DFT results

compound & symmetry & functional & net spin moment [μB/atom] \\
\hline
BaMnPF & P4/nmm & DFT-LDA & 0.90 \\
CrAsSiO & P4/nmm & MS-PBEl & 0.00 \\